DFT results

mBEEF gives SnGeSeTe in R3m (+2% biaxial strain in the (10-10) plane) a V/N of 28.0 A^3/atom.

MACE-MPA-0 (machine-learned potential) gives V8Ni in I4/mmm a softest optical mode frequency at q = 0 (negative if unstable) of 118.0 cm⁻¹.

PBEsol+DMFT gives VZrPtS6 in P3m1, trigonal a highest long-lived on-site d-electron moment in the paramagnetic (PM) phase of 1.041 μB, a largest instantaneous d-shell magnetic moment of 1.967 μB and a quasiparticle mass enhancement of 1.873.

BEEF-vdW predicts that MgAgP in P4/nmm, tetragonal has an elastic stiffness coefficient c44 of 34.18 GPa, a VRH Poisson's ratio of 0.309, a longitudinal acoustic velocity (polycrystalline average) of 4.897 km s⁻¹, a vt (polycrystal) of 2.576 km s⁻¹ and a Debye temperature from elastic constants of 326.2 K.

r²SCAN predicts that TiNbMo5 in Fmm2, orthorhombic (-1% [010] uniaxial strain) has a D(E) averaged from about 0.2 eV below to about 0.2 eV above EF of 0.804 states/eV per atom, an E_strained − E_unstrained of 1.224 meV atom⁻¹ and a uniaxial tensile stress (negative in compression) of -2.381 GPa.

DD-r2SCANH predicts that LiHfIrGe in F-43m, cubic has a theoretical minimum direct energy gap of 2.288 eV.

LDA gives Sr2HfPt4Ga3 in P-4m2, tetragonal a V/N of 19.3 A^3/atom.

PBEsol+SOC gives CoNi2Hg in P4/mmm (on the lattice of CoNi2Zn) a D(E) averaged from about 0.2 eV below to about 0.2 eV above EF of 0.885 states/eV per atom, a largest atomic spin magnetic moment of 1.578 μB and a maximum on-site orbital magnetic moment (absolute value) of 0.065 μB.

r²SCAN gives Fe2Pt3Cu2 in C2/m, monoclinic an enthalpy of formation of -0.18 eV/atom.

PBEsol+DMFT gives Fe3Zn in Fm-3m, cubic a highest long-lived on-site d-electron moment in the paramagnetic (PM) phase of 2.141 μB and a largest instantaneous d-shell magnetic moment of 2.486 μB.

MACE-MPA-0 (machine-learned potential) predicts that Au2InSn in Pmmn, orthorhombic (orthorhombic Pmmn starting cell) has a G_Hill of 13.90 GPa, a Young's modulus E in the Hill approximation of 39.03 GPa, a VRH Poisson's ratio of 0.404, a longitudinal acoustic velocity (polycrystalline average) of 2.794 km s⁻¹, a vt (polycrystal) of 1.121 km s⁻¹ and a Debye temperature from elastic constants of 131.9 K.

PBEsol+D3(BJ) gives CaCu2Al in R-3m, rhombohedral an enthalpy of formation of -0.19 eV/atom.

PBEsol gives BeZn3Se4 in P-43m (+3% uniaxial strain along [001]) an average electron effective mass of 0.13 m0.

rev-vdW-DF2 gives antimonyl bromide in P4/nmm, tetragonal (+3% equibiaxial strain in (001)) an average electron effective mass of 0.39 m0.

LDA gives NbPt2Co in P4/mmm, tetragonal a D(E) averaged from about 0.2 eV below to about 0.2 eV above EF of 0.424 states/eV per atom and a Fermi velocity averaged over the Fermi surface of 2.772 10⁵ m/s.

EV93 predicts that Nb5CrC3N3 in P3m1, trigonal has a D(E) averaged from about 0.4 eV below to about 0.4 eV above EF of 0.462 states/eV per atom.

PBEsol predicts that Rb2NbBr6 in Fm-3m, cubic has a D(E) averaged from about 0.2 eV below to about 0.2 eV above EF of 0.982 states/eV per atom, a G_Hill of 7.21 GPa, a Young's modulus E in the Hill approximation of 18.44 GPa, an elastic stiffness coefficient c11 of 20.46 GPa, an elastic stiffness coefficient c12 of 10.73 GPa and an elastic stiffness coefficient c44 of 9.38 GPa.

PET-MAD-S 1.6+D3(BJ) (machine-learned potential) predicts that HgCd3Se2Te2 in P3m1, trigonal (remark: without LO-TO splitting) has a top zone-centre optical mode of 191 cm⁻¹.

r²SCAN gives CaLi4As2 in R-3m a hole effective mass (harmonic mean over directions) of 0.369 m0.

PBEsol gives RbScTe2 in P63/mmc, hexagonal a lattice parameter a of 4.260 Å, a unit-cell parameter c of 16.73 Å, a crystal density of 4.872 g cm⁻³ and an average nearest-neighbor distance ⟨dNN⟩ of 3.092 Å.

r2SCAN+D3(BJ) gives Sr2NiO2Br2 in I4/mmm, tetragonal (alternating spin-up and spin-down (001) planes) a net magnetic moment μ of 0.00 μB per atom.

OFR2 predicts that AlB2N2Sb in P3m1, trigonal has a D(E) averaged from about 0.2 eV below to about 0.2 eV above EF of 0.146 states/eV per atom.

rSCAN predicts that a nanosheet of Ge3TeSeS4 (in the Sn3TeSeS4 lattice) (remark: doubtful) has an ionization potential of 6.38 eV.

r²SCAN gives NaCuCdS2 in P3m1, trigonal (1.5 GPa) a V/N of 19.5 A^3/atom.